Simulation summary

Calculations on orthorhombic MgCd$_{2}$SnO$_{4}$ (Amm2, no. 38) (+2% uniaxial strain along [010], other dimensions held) with optB86b-vdW yield a hole mass (harmonic mean over directions) of 0.750 m_e.